Computed values

| compound | case | method | remark | result |
|---|---|---|---|---|
| an O vacancy near the interface of GeO2 on Ge(001) | 4.8 Å into the amorphous GeO2 from interface 1, at a site bonded to 2 Ge | HSE06 | one site in one model | net magnetic moment (spin only) in charge state -1 1 μB; shortest Ge···Ge separation across the vacancy, charge state -1 2.79 Å; peak single-atom spin from Hirshfeld population analysis, on Ge, in the -1 charge state 0.33 μB |
| N vacancy close to the Si(111)/Si<sub>3</sub>N<sub>4</sub> interface | a-Si<sub>3</sub>N<sub>4</sub> side, 1.2 Å from interface 1, site with 3 Si nearest neighbors | HSE06 | one site in one model | net magnetic moment (spin only) in charge state 0 1 μB; shortest Si···Si separation across the vacancy, charge state 0 2.65 Å; peak single-atom spin from Hirshfeld population analysis, on Si, in the 0 charge state 0.49 μB |
| oxygen interstitial near the heterointerface of an amorphous La<sub>2</sub>O<sub>3</sub> film on amorphous SiO<sub>2</sub> | 5.3 Å from interface 1 in a-La<sub>2</sub>O<sub>3</sub>, coordinated by 3 La and 1 O in the +2 charge state and by 4 La in the -2 charge state | HSE06 | one site in one model | net magnetic moment (spin only) in charge state +2 0.00 μB; d(O–O), shortest bond of the O atom, q = +2 1.459 Å; IAO charge of the O atom, charge state +2 -0.40 e |
| interstitial C near the interface of nitrided SiO<sub>2</sub> on 4H-SiC(11-20) | interface 2, depth 0.9 Å (a-SiO<sub>2</sub>), coordinated by 1 N at charge +2 and by 1 H, 1 O, 2 Si at charge -2 | HSE06 | one site in one model | net magnetic moment (spin only) in charge state +2 0.00 μB; closest-neighbor bond length of the C atom, to N, charge state +2 1.211 Å; IAO charge of the C atom, charge state +2 0.23 e |
| one C atom on free-standing monolayer h-BN with a Stone-Wales defect | the relaxed defect's two sides differ, and one is called the upper, at its deepest site | RPBE-D3(0) on r²SCAN+rVV10 geometries | bonds of the sheet break open; new bonds form within the sheet; the atom heals the defect; a lower state that displaces an atom of the sheet isn't counted | total spin magnetic moment 2 μB |
| N_O near the a-Al<sub>2</sub>O<sub>3</sub>/a-InGaZn<sub>4</sub>O<sub>7</sub> interface | a-InGaZn<sub>4</sub>O<sub>7</sub> side, 2.2 Å from interface 1, site with 4 Zn nearest neighbors | HSE06 | one site in one model | net magnetic moment (spin only) in charge state +1 2 μB; closest-neighbor bond length of the N atom, to Zn, charge state +1 2.013 Å; IAO charge of the N atom, charge state +1 -0.89 e; peak single-atom spin from Hirshfeld population analysis, on N, in the +1 charge state 1.40 μB |
| Ge dangling bond (backed by two Si and one Ge) with N in place of the Ge near the interface of SiO2 on relaxed Si0.5Ge0.5(001) | within Si<sub>0.5</sub>Ge<sub>0.5</sub>, 1.4 Å from interface no. 1 | HSE06 | one site in one model | net magnetic moment (spin only) in charge state -2 0.00 μB; closest-neighbor bond length of the N atom, to Si, charge state -2 1.659 Å; IAO charge of the N atom, charge state -2 -1.09 e |
| near-interface H interstitial in Al<sub>2</sub>O<sub>3</sub>/Ge(001) | 6.8 Å into the Ge from interface 2, lower (001) face of Ge against Al<sub>2</sub>O<sub>3</sub>, bonded to 2 Ge at charge +1 and to 1 Ge at charge -1 | HSE06 | one site in one model | net magnetic moment (spin only) in charge state -1 0.00 μB; closest-neighbor bond length of the H atom, to Ge, charge state -1 1.671 Å; IAO charge of the H atom, charge state -1 -0.17 e |